First-principles data

Formula  Symmetry  Method  Depth of the other spin channel's band edge below the valence band maximum [eV]  Width of the fully spin-polarized energy window above the CBM [eV]
Np$_{2}$PaNa$_{3}$N$_{6}$  #12  r²SCAN  0.39  0.49
EuReH9  Cmcm  r²SCAN  3.27  0.35
CeMnI6  P-31m  r2SCAN+U+rVV10  0.02  0.06
Eu3BiV4O16  C222  r²SCAN  0.11  2.74
ScCoKCl$_{6}$  #5  r2SCAN+U+rVV10  0.06  0.61
C$_{28}$H$_{28}$CuN$_{14}$  #2  r2SCAN+rVV10  0.06  1.41
MnNbCl6  C2/c  r2SCAN+U+rVV10  1.32  0.42
NpLa$_{3}$O$_{4}$Cl$_{4}$  #99  r2SCAN+U  2.73  0.02